{"formula": "adsorbate-free CoSi2(111) cut to expose an intact Si-Co-Si sandwich layer", "case": "surface Co atom (bonded to 7 Si, and to C of the adsorbate; 0.5 Å below the adsorbate-free surface's top heavy atom) beside reacted hexafluorobutadiene (split into C4F5 (on Co and Si) and F (on Si)), adsorption density 0.91 nm⁻²", "xc": "RPBE ΔSCF on r2SCAN+rVV10 geometries", "remark": "its lab check passed, but had no case like this; other products may be lower", "ΔE_B(Co 2p3/2) relative to the substrate line [eV]": 0.09}
{"formula": "bare Co(0001)", "case": "surface Co atom (bonded to 9 Co, and to O of the adsorbate; 0.1 Å above the adsorbate-free surface's top heavy atom; one of 3 alike) beside intact adsorbed O2, coverage 1.19 per nm²", "xc": "RPBE ΔSCF on r2SCAN+rVV10 geometries", "remark": "at best metastable, as a reacted form is lower; about the mean of a spin-split line", "ΔE_B(Co 2p3/2) relative to the substrate line [eV]": -0.06}